DFT results

amorphous In-Zn oxide (In:Zn = 1:1), In atom (neighbours O at 2.07, 2.11, 2.17 and 2.22 Å; H at 1.88 Å; nearest metal Zn at 3.01 Å; 1.88 Å from the defect) at interstitial H (charge -1; as H on metal; nearest metals In at 1.9 Å, Zn at 2.0 Å, In at 2.2 Å, In at 3.0 Å and In at 3.4 Å) by HSE06 ΔSCF on r²SCAN geometries (remark: not checked against measurements; a learned potential made the glass; usually not the lowest form at this charge; includes a lasting rearrangement of the glass; without the cell's charged background, about 0.2 eV higher per unit of positive charge) → In 3d chemical shift in binding energy, referenced to the average of all In sites in the defect-free film 0.00 eV
amorphous In-Ga-Zn oxide (In:Ga:Zn = 3:2:1), In atom (with a share of the trapped electrons; neighbours O at 2.14, 2.17, 2.21 and 2.37 Å; nearest metal Ga at 2.63 Å; 2.1 Å from the defect) at an O vacancy holding one H (charge -1; as H on metal; the missing O was bonded to 2 In, 1 Ga and 1 Zn; nearest metals Ga at 1.6 Å, In at 2.1 Å, In at 2.2 Å, Zn at 2.9 Å and Zn at 3.0 Å) by HSE06 ΔSCF on r²SCAN geometries (remark: not checked against measurements; a learned potential made the glass; it may ionize in a larger cell; metals trap two of the electrons, and in HSE06 such forms are almost never as stable as charge +1; without the cell's charged background, about 0.2 eV higher per unit of positive charge) → In 3d chemical shift in binding energy, referenced to the average of all In sites in the defect-free film -0.67 eV
In-Ga-Zn oxide (amorphous, 4:1:1 metal atomic ratio), In atom (neighbours O at 2.08, 2.12, 2.15, 2.17, 2.35 and 2.39 Å; nearest metal In at 3.07 Å), pristine, quenched model 5 by HSE06 ΔSCF on r²SCAN geometries (remark: not checked against measurements; a learned potential made the glass) → In 3d chemical shift in binding energy, referenced to the average of all In sites in the defect-free film -0.14 eV
amorphous InGaO_x (In/Ga = 1/1), In atom (with a share of the trapped electrons; neighbours O at 2.05, 2.10 and 2.13 Å; nearest metal In at 2.75 Å; 1.56 Å from the defect) at an O vacancy with one H 2.5 Å away (charge -1; as H on metal; the missing O was bonded to 3 In; the metals nearest to the vacant site are In at 1.6 Å, In at 1.9 Å, In at 2.2 Å, Ga at 3.2 Å and In at 3.5 Å) by LAK ΔSCF on r²SCAN geometries (remark: not checked against measurements; a learned potential made the glass; metals trap two of the electrons, and in HSE06 such forms are almost never as stable as charge +1; without the cell's charged background, about 0.2 eV higher per unit of positive charge) → In 3d chemical shift in binding energy, referenced to the average of all In sites in the defect-free film -0.58 eV